HSE06 run on L12 CrPd3 (Pm-3m) finished: D(E) averaged from about 0.4 eV below to about 0.4 eV above E_F = 0.700 states/eV per atom, near-E_F spin polarization = -20.35 %, maximum atom-resolved spin moment = 3.866 Bohr magnetons
LDA run on BaZrIrAl (F-43m) finished: lowest zone-center optical phonon frequency (negative if imaginary) = 100.5 cm-1
HSE06 run on As2TeO6 (Cmce) finished: onset of the high-absorption region (α ≥ 10/μm) = 3.703 eV, 589 nm reflectivity = 15.42 %, real part of the complex refractive index at 589 nm = 2.293, extinction coefficient at 589 nm = 0.018, real part of the complex refractive index at 193 nm = 2.187, extinction coefficient at 193 nm = 0.949
r2SCAN run on Sc3AsSeS (Imm2), (001) plane strained biaxially by -1.5%, remaining dimensions unchanged finished: D(E) averaged from about 0.2 eV below to about 0.2 eV above E_F = 0.432 states/eV per atom, energy relative to the unstrained structure = 6.427 meV/atom, average in-plane stress (tensile positive) = -3.663 GPa